| Formula | Symmetry | Case | Method | Remark | Result |
|---|---|---|---|---|---|
| RbBrF₂ | No. 166 | -0.75% (0001) biaxial strain | r2SCAN+D3(BJ) | - | E_strain 0.164 meV/atom; average of the two in-plane principal stresses (tension taken as positive) -0.130 GPa |
| Si₅C₃Ge₂ | No. 119 | -1.6% (001) biaxial strain | HSE06 | doubtful | E_strain 3.952 meV/atom |
| B1 TaC | - | +4.5% axial strain in the [110] direction | OFR2 | doubtful | E_strain 29.61 meV/atom |
| AlLiCs₂Cl₆ | No. 225 | +1.5% (111) biaxial strain | PET-OMAD-S+D3(BJ) (machine-learned potential) | - | E_strain 2.088 meV/atom; average of the two in-plane principal stresses (tension taken as positive) 0.919 GPa |